We ran r2SCAN on ZnBeGe2As4 (I-42m) and found that its shear modulus is 51 GPa and its Young's modulus is 124 GPa.